First-principles data

compound, case, theory, remark, mean ICOHP for H-Si pairs where the added H binds to 1 Si [eV], average H–Si ICOBI of added H atoms coordinated to 1 Si
initially bare β-Si3N4(10-10) surface at an adsorbed H coverage of 13.6 nm⁻², simulation cell with a 1.32 nm² cross-section parallel to the surface, r²SCAN+rVV10, "a rebuilt layer, which a real surface needn't reach; from a provisional projection", -6.24, 0.84